DFT results

When hexagonal PdBaAs (10-11) (space group P-6m2, #187) (Pd termination above Ba) is calculated with r²SCAN+rVV10, the E_vac − E_F is 3.40 eV.
We ran r2SCAN meta-GGA on the (10-10) surface of CaAl2Ge2 (space group P-3m1) (ending in Ca over AlGe) and found that its E_vac − E_F is 2.75 eV.
We ran r2SCAN meta-GGA on the (0001) surface of Sc3Rh4Zn (space group R-3m) (ending in half a plane of Zn over Rh) and found that its E_vac − E_F is 4.23 eV.
When the (0001) surface of MnCo2Al4 (space group R-3m) (ending in Al over Co) is calculated with r2SCAN meta-GGA, the E_vac − E_F is 4.10 eV.
When tetragonal Ni4ZrSc5 (100) (space group P4/mmm, #123) (ZrNi4 termination above 5 Sc) is calculated with r2SCAN meta-GGA, the E_vac − E_F is 4.03 eV.
We ran r²SCAN+rVV10 on the (100) surface of CaIn3Bi4 (space group C2/m) (ending in half a plane of Bi over CaIn3) and found that its E_vac − E_F is 4.26 eV.
When orthorhombic ZnPtSc (001) (space group Cmcm, #63) (ScPt termination above Zn) is calculated with r2SCAN meta-GGA, the E_vac − E_F is 3.64 eV.
When tetragonal Ag2Y (101) (space group I4/mmm, #139) (Ag termination above Ag) is calculated with r2SCAN meta-GGA, the E_vac − E_F is 3.91 eV.
When orthorhombic Ta4ScB6 (021) (space group Cmmm, #65) (Sc termination above Ta) is calculated with r2SCAN meta-GGA, the E_vac − E_F is 3.57 eV.
We ran r2SCAN meta-GGA on orthorhombic GaMg5La6 (001) (space group Cmmm, #65) (3 La termination above Mg2Ga) and found that its E_vac − E_F is 2.79 eV.
When the (001) surface of Zr2FeNiIr2Al2 (space group P-4m2) (ending in ZrAl over FeIr) is calculated with r2SCAN meta-GGA, the E_vac − E_F is 3.53 eV.
We ran r²SCAN+rVV10 on tetragonal Bi2Th (101) (space group P4/nmm, #129) (Bi termination above Bi and Th) and found that its E_vac − E_F is 4.65 eV.
We ran r2SCAN meta-GGA on the (20-1) surface of Er2Fe2Si2C (space group C2/m) (ending in ErSi over Fe) and found that its E_vac − E_F is 3.27 eV.
We ran r2SCAN meta-GGA on the (111) surface of CsCl-type SmCd (space group Pm-3m) (ending in Cd over Sm) and found that its E_vac − E_F is 3.66 eV.
When orthorhombic CuYLaSi3 (111) (space group Fmmm, #69) (2 Si termination above LaY) is calculated with r2SCAN meta-GGA, the E_vac − E_F is 3.75 eV.
We ran r2SCAN meta-GGA on monoclinic AuAg3Ca2 (20-1) (space group Cm, #8) (CaAg termination above Au) and found that its E_vac − E_F is 3.01 eV.
When monoclinic AgGeSeS2 (20-1) (space group C2/m, #12) (Se termination above Ag) is calculated with r²SCAN+rVV10, the E_vac − E_F is 5.37 eV.
We ran r2SCAN meta-GGA on the (100) surface of Sc3IrGa2 (space group P4/mmm) (ending in 3 Sc over IrGa2) and found that its E_vac − E_F is 3.73 eV.
We ran r²SCAN+rVV10 on monoclinic Sc5AsTe5 (010) (space group C2/m, #12) (Sc5AsTe5 termination above Sc5AsTe5) and found that its E_vac − E_F is 3.84 eV.
We ran r2SCAN meta-GGA on the (001) surface plane of β-tungsten oxide (W10O29) (WO termination above O) and found that its E_vac − E_F is 4.56 eV.
When tetragonal AlRu2Sc (100) (space group P4/mmm, #123) (ScRu termination above RuAl) is calculated with r2SCAN meta-GGA, the E_vac − E_F is 4.26 eV.
We ran r2SCAN meta-GGA on the (210) surface of Y4ON3 (space group Pm-3m) (ending in half a plane of Y2N2 over Y2ON) and found that its E_vac − E_F is 2.21 eV.
When tetragonal Ag2YSi2 (001) (space group I4/mmm, #139) (Si termination above Y) is calculated with r2SCAN meta-GGA, the E_vac − E_F is 4.90 eV.
When rhombohedral In3ZnRh3 (01-12) (space group R-3m, #166) (a half-occupied layer of Rh2In2 termination above RhZnIn) is calculated with r2SCAN meta-GGA, the E_vac − E_F is 4.51 eV.
When hexagonal InAuY (11-21) (space group P-62m, #189) (AuIn termination above Y) is calculated with r2SCAN meta-GGA, the E_vac − E_F is 4.13 eV.
We ran r2SCAN meta-GGA on the (100) surface of Fe5Al4Si (space group P4/mmm) (ending in 5 Fe over Al4Si) and found that its E_vac − E_F is 4.37 eV.
We ran r2SCAN meta-GGA on tetragonal Pd4Nb5P4 (001) (space group I4/m, #87) (Pd4Nb5P4 termination above Pd4Nb5P4) and found that its E_vac − E_F is 4.20 eV.
When rhombohedral CuAsO3 (2-1-19) (space group R-3, #148) (CuAsO2 (out of Cu2As2O5) termination above O) is calculated with r2SCAN meta-GGA, the E_vac − E_F is 5.68 eV.
We ran r2SCAN meta-GGA on the (10-11) surface of CuGePSe (space group R3m) (ending in half a plane of Ge over Se) and found that its E_vac − E_F is 5.50 eV.
When rhombohedral Ru3Zr2Sb2 (01-12) (space group R3m, #160) (a half-occupied layer of Ru termination above 2 Zr) is calculated with r2SCAN meta-GGA, the E_vac − E_F is 3.47 eV.
When orthorhombic hexavanadium tridecaoxide (013) (space group Fmmm, #69) (O termination above O and O) is calculated with r2SCAN meta-GGA, the E_vac − E_F is 5.84 eV.
When cubic PdAsSe (210) (space group P2_13, #198) (As termination above 2 Pd) is calculated with r2SCAN meta-GGA, the E_vac − E_F is 5.13 eV.